First-principles data

* Ru2BiLaO7 (No. 74): r2SCAN Ru spin moment magnitude (with SOC) 1.06 Bohr magnetons, total ms (with SOC) 0.07 μB per formula unit
* CrZr10Sb5 (No. 97): r2SCAN Cr spin moment magnitude (with SOC) 3.08 Bohr magnetons